Computed values

* ZnO, V_Zn-Ag_Zn complex, charge state +1, total spin 1, approximate point group C1: r²SCAN on HSE06 geometries (remark: the ground state is unsure) net spin on all the Ag atoms 0.00 electrons, net spin on all the O atoms 1.83 electrons, net spin on all the Zn atoms 0.17 electrons